compound & space group & system & theory & result & experiment \\
\hline
trigonal N$_{3}$ScY$_{2}$ & P$\bar{3}$m1 & - & BSE on r2SCAN & N K-edge linear dichroism 0.59 Mb; BSE core-exciton binding energy of the first N K-edge peak -2.0 eV & - \\
orthorhombic Co$_{2}$P & - & - & DFT (r2SCAN) & formation energy per atom -0.41 eV atom⁻¹ & formation enthalpy -188 kJ/mol (298 K) \\
CaAg2SnS4 & P-42m & - & strained cells' levels (r2SCAN, without spin-orbit coupling) & electron DP constant 2.6 eV & - \\
monoclinic BBaLiO$_{3}$ & P2$_{1}$/c & - & DFT (r2SCAN) & magnetic moment per atom 0.00 μB per atom & - \\
trigonal BaCoO$_{6}$Te & P312 & - & r2SCAN+U+rVV10 & shear elastic modulus 46 GPa; tensile modulus 122 GPa & - \\
SrIr2Si2 & I4/mmm & - & revTPSS & magnetic moment per atom 0.00 μB per atom & - \\
half-Heusler CuMgSn & - & (100) surface plane & DFT (r2SCAN) & work function 4.06 eV & - \\
cubic InMg$_{2}$Pd & F$\bar{4}$3m & - & r2SCAN, from the Fermi surface & average plasma frequency ω$_{p}$ 6.95 eV & - \\
monoclinic AsTe$_{3}$Y$_{3}$ & P2$_{1}$/m & - & r2SCAN+rVV10 & magnetic moment per atom 0.00 μB per atom & - \\
monoclinic Be$_{2}$PSb$_{3}$Si$_{2}$ & C2 & - & DFT (r2SCAN) & bulk modulus B$_{0}$ 70 GPa & - \\
rhombohedral Bi$_{2}$Sb$_{2}$Se$_{3}$ & R$\bar{3}$m & - & r2SCAN+D4 & shear elastic modulus 19 GPa; tensile modulus 49 GPa & - \\
rhombohedral BiO$_{3}$Y & R3c & - & hybrid DFT (HSE06) & V/N 16.4 Å³ per atom & - \\